Calculations on the (100) surface plane of La2Ru2Al (space group Immm) (film 4.0 angstroms in thickness) with r²SCAN+SOC yield a vacuum work function of 2.8 eV.

Calculations on the (001) surface plane of Ba2Rh (space group P4_2/mnm) (film 11.4 angstroms in thickness) with r²SCAN yield a vacuum work function of 2.2 eV.

Calculations on the (100) surface plane of Fe2PdNi (space group I4/mmm) (film 5.4 angstroms in thickness) with HSE06 (remark: doubtful: the cells may be in different spin or electronic states, so their differences needn't come from the stated change) yield a vacuum work function of 4.3 eV.

Calculations on the (11-20) surface plane of Y2SnN (space group R-3m) (film 7.0 angstroms in thickness) with mBEEF yield a vacuum work function of 3.3 eV.

Calculations on the (110) surface plane of SrGaSb (space group Pnma) (film 8.3 angstroms in thickness) with HSE06 yield a vacuum work function of 3.4 eV.

With PBEsol, we obtain for the (100) surface plane of LuCuAs2 (space group P4/nmm) (film 9.5 angstroms in thickness) a vacuum work function of 4.4 eV.

With HSE06, we obtain for the (001) surface plane of Ni3Al (trinickel aluminide) (space group Pmmn) (film 8.6 angstroms in thickness) a vacuum work function of 4.8 eV.

With PBEsol, we obtain for the (11-20) surface plane of SrPtAl2 (space group R-3m) (film 10.8 angstroms in thickness) a vacuum work function of 3.8 eV.

Calculations on the (100) surface plane of TiNbMo5 (space group Fmm2) (film 7.9 angstroms in thickness) with PBEsol yield a vacuum work function of 3.9 eV.

With BEEF-vdW, we obtain for the (110) surface plane of Y5Pd4Ga (space group P4/mmm) (film 9.8 angstroms in thickness) a vacuum work function of 3.5 eV.

With rev-vdW-DF2, we obtain for the (010) surface of PtPdTeSe3 (space group Pc) (18.0 Å film) a vacuum work function of 4.8 eV.

Calculations on the (001) surface of CrSi (space group P4/nmm) (10.3 Å film) with PBEsol yield a vacuum work function of 3.9 eV. When CrSi (P213) is measured, the work function is 3.47 eV (298 K).